Computed values

Crystal, System, Method, Remark, "Solute segregation energy, referenced to a substitutional site in bulk Mo (negative values favour segregation) [eV]"
W solute atom at the Σ9 (114) symmetric tilt grain boundary about the [1-10] axis in body-centred cubic Mo, "replacing the most tightly squeezed molybdenum atom, one solute atom for every 0.84 nm²", r2SCAN, this method missed its lab check, 0.06